| crystal | symmetry | case | functional | remark | surface energy [J/m2] |
|---|---|---|---|---|---|
| (10-11)-oriented rhombohedral Zr9Hf3O4 surface | R32 | - | r2SCAN | - | 2.0 |
| (112)-oriented tetragonal Zn4O14Se3 surface | I-4 | - | r2SCAN | perhaps lowered by a distortion | 0.5 |
| (105)-oriented tetragonal AlCo4Mn3 surface | I4/mmm | - | r2SCAN | - | 2.5 |
| (001)-oriented tetragonal GaRa3N3 surface | P4/mmm | - | r2SCAN | - | 0.7 |
| (112)-oriented orthorhombic In2AuPdRh surface | Pmc2_1 | - | r²SCAN+rVV10 | - | 1.3 |
| (112)-oriented orthorhombic IrHfGe surface | Pnma | - | r2SCAN | - | 1.7 |
| (311)-oriented cubic Be2Ta3Si surface | Fd-3m | - | r2SCAN | - | 2.5 |
| (013)-oriented orthorhombic Co2Fe3Mn3Zr4 surface | Amm2 | - | r2SCAN | - | 2.3 |
| (0001)-oriented rhombohedral Sn2S3 surface | R-3m | - | r²SCAN+rVV10 | - | 0.1 |
| (211)-oriented cubic WNaO3 surface | - | - | r2SCAN | - | 1.4 |
| (10-11)-oriented trigonal SnInCuCo2Ta2HfGe surface | P3m1 | no spin | r2SCAN | may be polar | 2.0 |
| RaAcS2 | R-3m | (10-14) surface | PBEsol | - | 0.5 |